Crystal & Case & Method & Remark & Result \\
\hline
dissociative electron ionisation of isolated Si(OH) (products: Si, OH⁺, 2 e⁻) & - & B2GP-PLYP-D3(BJ)//ωB97X-D3(BJ) & not checked against measurements & thermodynamic threshold (T = 0 K) 17.95 eV \\
fluorine substituting for oxygen in amorphous indium zinc oxide with In:Zn = 1:5 & O site with Zn nearest neighbors at 1.96, 1.99, 2.01 and 2.09 Å before doping, EC − EF = 0, energies referred to ½F2 and ½O2 & HISS & a learned potential made the glass; not checked against measurements; one site in one model; includes a lasting rearrangement of the glass & formation energy of the defect in the -1 charge state 0.65 eV \\